First-principles data

orthorhombic ZrPtGe(001) deposited on cubic Cu(111), lattice match 2 by r²SCAN+rVV10 => work of separation per unit area 2.99 J/m², minimum interfacial distance 2.34 Å, work function of ZrPtGe minus that of Cu -0.435 eV
trigonal HfTe2(0001) deposited on W(110) (Im-3m), lattice match 3 by r²SCAN+rVV10 => work of separation per unit area 1.32 J/m², minimum interfacial distance 2.73 Å, work function of HfTe2 minus that of W -0.0798 eV
Fm-3m LiCl(100) on Fd-3m C(100) by r²SCAN+rVV10 => work of separation per unit area 0.487 J/m², minimum interfacial distance 2.66 Å, interface dipole -0.0117 eV
hexagonal MnAs(10-11) deposited on GaSe(0001) (P-6m2) by r²SCAN+rVV10 (remark: this method failed a lab check: work of separation) => work of separation per unit area 0.325 J/m²
rhombohedral LaAlO3(10-14) deposited on cubic SrO(100), lattice match 2 by r²SCAN+rVV10 => work of separation per unit area 0.833 J/m², minimum interfacial distance 2.34 Å, interface dipole 2.01 eV
tetragonal GeO2(100) deposited on cubic MgO(100) by r²SCAN+rVV10 => work of separation per unit area 0.962 J/m², minimum interfacial distance 1.95 Å, interface dipole 3.33 eV
cubic Au(100) deposited on monoclinic La2SiO5(010), lattice match 4 by r²SCAN+rVV10 (remark: this method failed a lab check: work of separation) => work of separation per unit area 0.763 J/m²
P63/mmc YSF(0001) on Fd-3m Si(110), fit 2 by r²SCAN+rVV10 => work of separation per unit area 0.762 J/m², minimum interfacial distance 1.63 Å, interface dipole -0.248 eV
hexagonal NbN(10-12) deposited on rhombohedral CuGaO2(01-12) by r²SCAN+rVV10 (remark: this method failed a lab check: work of separation) => work of separation per unit area 3.27 J/m²
P-3m1 Rb2PtC2(10-10) on Cmc21 Bi2SiO5(100) by r²SCAN+rVV10 => work of separation per unit area 0.365 J/m², minimum interfacial distance 2.93 Å, interface dipole -1.65 eV
Fm-3m Pt(111) on P21/m MoTe2(001) by r²SCAN+rVV10 => work of separation per unit area 1.48 J/m², minimum interfacial distance 2.63 Å, work function of Pt minus that of MoTe2 0.971 eV
P-6m2 WC(10-11) on Pm-3m Cu3Au(100) by r²SCAN+rVV10 => work of separation per unit area 3.64 J/m², minimum interfacial distance 2.08 Å, work function of WC minus that of Cu3Au -0.402 eV